Calculated properties

At the HSE06-D3(BJ)//r2SCAN+rVV10 level, the etch step F(g) → F (on the site's own Ge), with the surface's Ge-Ge parted (the first reaction of F• near the Ge-Ge back bond of (*Ge)(*GeF)GeF2; once the site has reacted with 1 F2) on Ge(110) with one F bonded to every outermost Ge atom (surface area of 1.36 nm² per cell) (remark: not checked against measurements) shows a ΔE_rxn (separated reactants → product) of -3.04 eV.

At the r2SCAN+rVV10//rev-vdW-DF2 level, the surface step SiClOC(CH₃)(CHC(CH₃)(O))* → SiOC(CH₃)(CHC(CH₃)(O))* + Cl* on the Co/Si-terminated CoSi₂(110) surface (remark: not checked against measurements) shows a surface reaction energy ΔE, each adsorbate in its own cell of 0.29 eV.

At the rev-vdW-DF2 on r2SCAN+rVV10 geometries level, the reaction Si-O + NH3 → Si-NH2 + H-O of one molecule with one Si-O bond in TiSi₂O₆ glass (reaction at Si in 4-fold O coordination, cleaving a representative 1.6 Å bond to O that is linked to 1 Si and 2 Ti at 100° and 151° to the cleaved bond) (remark: the same calculation in r2SCAN+rVV10 missed its lab check on reaction energies; a learned potential made the glass; other bonds change too; the search is unsure in glasses with a metal; the attacked bond doesn't fully break; includes a lasting rearrangement of the glass) shows an energy change on reaction, starting from the free gas and the gas-free glass (negative when favoured) of 0.57 eV.

At the optB88-vdW//rev-vdW-DF2 level, the elementary step RhCl₂* → RhCl* + Cl* on P-covered Rh(211) with 3.7 preadsorbed P atoms per nm² (in-plane cell area 1.07 nm²) (remark: this method puts whole depositions too far uphill) shows a surface reaction energy ΔE, each adsorbate in its own cell of -0.44 eV.

According to rev-vdW-DF2, the reaction cyclo[CH2CH2CH2CHCH]* → cyclo[CH2CH2CHCHCH]* + H* on Ir(100) (remark: not checked against measurements) has a surface reaction energy ΔE, each adsorbate in its own cell of -0.48 eV.

At the r2SCAN+rVV10//rev-vdW-DF2 level, the reaction Si₃H₈* → SiH₃SiHSiH₃* + H* on Si-terminated tetragonal MoSi₂(112) precovered with 2.4 (CH₃)₃CN per nm² (in-plane cell area 1.65 nm²) (remark: not checked against measurements; the layer rearranges into a higher form than its reference, and a lower one may exist) shows a surface reaction energy ΔE, each adsorbate in its own cell of -1.09 eV.

According to r2SCAN+rVV10//rev-vdW-DF2, *CHCHCHCHCHCH → *CHCHCHCHCHC + *H over Pt(111) (remark: not checked against measurements) has a surface reaction energy ΔE, each adsorbate in its own cell of -0.19 eV.

According to r2SCAN+rVV10, the reaction Si-Si + CH3OH → Si-OCH3 + H-Si of one molecule with one Si-Si bond in hydrogenated amorphous silicon carbide (SiC:H) with 42% H (modelled as Si40C44H60) (at one 2.47 Å bond picked as typical, with the attacked Si bonded to 3 C and 1 Si, and the leaving Si to 3 C and 1 Si at angles of 101°, 110° and 119° to the bond) (remark: this method missed its lab check on reaction energies; the glass is a bond-switching model) has an energy change on reaction, starting from the free gas and the gas-free glass (negative when favoured) of 0.42 eV.

According to rev-vdW-DF2, Al(CH₃)₂BrCl* + ZrBr₃* → Zr(CH₃)Br₃* + Al(CH₃)BrCl* on the Al-terminated D023 ZrAl₃(110) surface (remark: this method puts whole depositions too far uphill) has a surface reaction energy ΔE, each adsorbate in its own cell of -0.91 eV.

According to r2SCAN on r2SCAN+rVV10 geometries, the reaction Si-O + CH3OH → Si-OCH3 + H-O of one molecule with one Si-O bond in BPSG with an atomic ratio B:P:Si = 3:2:14 (modeled as Si₂₈B₆P₄O₇₅) (scission of a representative 1.61 Å bond, with 4 O around the attacked silicon and 2 Si subtending 137° at the leaving oxygen) (remark: the same calculation in r2SCAN+rVV10 missed its lab check on reaction energies; the glass is a bond-switching model) has an energy change on reaction, starting from the free gas and the gas-free glass (negative when favoured) of 0.87 eV.

At the rev-vdW-DF2 level, the surface step N₂H₄* + Br* → NH₂NH* + HBr* on an Mo(321) slab carrying 6.3 preadsorbed Br atoms per nm² (in-plane cell area 1.11 nm²) (remark: not checked against measurements) shows a surface reaction energy ΔE, each adsorbate in its own cell of 1.20 eV.

At the PBE0-D3(BJ) on r2SCAN+rVV10 geometries level, the reaction Al-O + HCl → Al-Cl + H-O of one molecule with one Al-O bond in LaAlO₃ glass (one typical scissile bond of 1.73 Å, first coordination shell of the attacked Al: 4 O, of the leaving O: 2 Al, 2 La at 84°, 118° and 131° from the bond) (remark: the same calculation in r2SCAN+rVV10 missed its lab check on reaction energies; a learned potential made the glass; other bonds change too; the search is unsure in glasses with a metal; the molecule falls apart with no barrier; the attacked bond doesn't fully break; includes a lasting rearrangement of the glass) shows an energy change on reaction, starting from the free gas and the gas-free glass (negative when favoured) of 0.40 eV.

At the rev-vdW-DF2 on r2SCAN+rVV10 geometries level, the reaction Si-C + CH3OH → Si-OCH3 + H-C of one molecule with one Si-C bond in amorphous SiBCN (hydrogen content 8 at.%, cell composition Si₂₈B₂₄N₅₄C₈H₁₀) (one representative site, d(Si–C) = 1.81 Å, attacked Si bound to 2 N + 2 C, leaving C to 2 B + 2 Si, ∠Si–C–X = 81°, 104°, 132°) (remark: the same calculation in r2SCAN+rVV10 missed its lab check on reaction energies; the glass is a bond-switching model; other bonds change too; this glass's gap and easiest reactions may be those of defects; the attacked bond doesn't fully break) shows an energy change on reaction, starting from the free gas and the gas-free glass (negative when favoured) of 1.96 eV.

At the r2SCAN+rVV10 level, the etch step *OH + *OH → *O + H2O(g) (H2O forming from OH and a neighbouring OH; once the site has reacted with 2 HBr) on bare (111)-oriented bixbyite In₂O₃ surface (simulation cell of 1.78 nm²) (remark: not checked against measurements; the initial surface may have a lower form; the product is barely a minimum) shows a reaction energy, products adsorbed (before desorption) of 1.51 eV.

At the r2SCAN+rVV10//rev-vdW-DF2 level, H₂* → 2 H* on Ru(0001) with 3.1 nm⁻² of preadsorbed Me-amd (1.59 nm² cell, Me-amd: N,N'-dimethylacetamidinate) (remark: not checked against measurements; an adsorbed state may be short-lived) shows a surface reaction energy ΔE, each adsorbate in its own cell of -0.90 eV.

According to optB88-vdW//rev-vdW-DF2, *CH₃N(C)CH₂CNC → *CH₃N(C)CHCNC + *H over Co(0001) (remark: not checked against measurements) has a surface reaction energy ΔE, each adsorbate in its own cell of -0.18 eV.

At the RPBE//rev-vdW-DF2 level, the reaction acac* → CH3C(O)CHC(CH2)O* + H* on Al/Cu-terminated η2-CuAl(001) (axes b < c < a) (acac: acetylacetonate) (remark: not checked against measurements) shows a surface reaction energy ΔE, each adsorbate in its own cell of -0.21 eV.

According to r2SCAN+rVV10, the reaction Hf-O + HCl → Hf-Cl + H-O of one molecule with one Hf-O bond in Hf₂Si₂O₅N₂ glass (for one 1.96 Å Hf–O bond selected for low product energy, attacked Hf coordinated by 6 O, leaving O by 2 Hf, Hf–O–Hf angle 147°) (remark: this method missed its lab check on reaction energies; a learned potential made the glass; other bonds change too; the search is unsure in glasses with a metal; the molecule splits at another bond first; the attacked bond doesn't fully break) has an energy change on reaction, starting from the free gas and the gas-free glass (negative when favoured) of -1.92 eV.

At the optB88-vdW//rev-vdW-DF2 level, the reaction Al(CH3CH(CH2)CH3)3I* → Al(CH3CH(CH2)CH3)3* + I* on Al/Cu-terminated θ-CuAl2(101) (remark: this method puts whole depositions too far uphill) shows a surface reaction energy ΔE, each adsorbate in its own cell of -0.23 eV.

At the optB88-vdW//rev-vdW-DF2 level, the reaction Al(acac)(CH3)2* → Al(acac)(CH3)* + CH3* on Ni(111) (acac: acetylacetonate) (remark: this method puts whole depositions too far uphill; a pose with a barely broken bond is lower) shows a surface reaction energy ΔE, each adsorbate in its own cell of -0.57 eV.

At the ωB97M-V//r2SCAN+rVV10 level, the ligand transfer F* + TiCl4 → Cl* + TiFCl3, which hands Cl to a top Al atom (originally bonded to 5 F; already with 2 Cl in place of as many F) on (011̄2) surface of α-AlF₃ at its pentacoordinate site (surface area of 1.92 nm² per cell) (remark: not checked against measurements; other bonds change too; the ligand ends on another atom) shows a ΔE (separated reactants → separated products) of -0.02 eV.

According to optB88-vdW//rev-vdW-DF2, the reaction Ta(NH3)Cp(CO)4* → Ta(NH3)Cp(CO)3* + CO* on N-terminated ε-TaN(10-11) (remark: this method puts whole depositions too far uphill) has a surface reaction energy ΔE, each adsorbate in its own cell of -1.72 eV.

According to rev-vdW-DF2, the elementary step Al(CH₃)₃* ⟶ Al(CH₃)₂* + CH₃* on RuAl(100) (Al termination) precovered with 6.5 CH₃/nm² (in-plane cell area 1.07 nm²) (remark: this method puts whole depositions too far uphill; the layer rearranges into a higher form than its reference, and a lower one may exist; an adsorbed state may be short-lived) has a surface reaction energy ΔE, each adsorbate in its own cell of 0.57 eV.

According to PBE0-D3(BJ) on r2SCAN+rVV10 geometries, the reaction Si-H + HCl → Si-Cl + H2 of one molecule with one Si-H bond in hydrogenated amorphous silicon carbonitride (SiCN:H) with 21% H (modelled as Si46N32C26H28) (at one 1.5 Å bond picked as typical, with the attacked Si bonded to H at 1.50, C at 1.82, C at 1.84 and C at 1.88 Å, and the leaving H to 1 Si) (remark: the same calculation in r2SCAN+rVV10 missed its lab check on reaction energies; the glass is a bond-switching model; this glass's gap and easiest reactions may be those of defects) has a ΔE_rxn (vs. free molecule + empty glass, by-product removed to the gas phase, negative = favourable) of -0.74 eV.